DFT results

According to r²SCAN, a titanium dopant on a niobium site (TiNb) (next to 2 Nb, 4 Ni and 6 Rh) in NbRhNi in Amm2 (with 12.5% titanium) has a lattice constant a of 3.878 Å, a lattice constant b of 3.578 Å, a lattice constant c of 12.05 Å, a mean distance from the doped site to its 12 nearest neighbours of 2.720 Å and a change in volume per atom of -0.734 %.

According to r²SCAN, a cadmium dopant on a zinc site (CdZn) (site 2 of 3) in HgZn<sub>3</sub>Se<sub>2</sub>Te<sub>2</sub> in R3m (1 out of 12) has a lattice constant a of 4.262 Å, a lattice constant c of 42.13 Å, a mean distance from the doped site to its 4 nearest neighbours of 2.713 Å and a change in volume per atom of 1.428 %.